DFT results

compound	symmetry	case	theory	remark	mean atomic volume [Å^3/atom]
TaFeNi2	P4/mmm	-	DFT-HSE06	doubtful: the cell isn't fully relaxed	12
IrCu11	P-62m	(11-20) biaxial strain, ε = +1.5%	DFT-PBEsol	-	12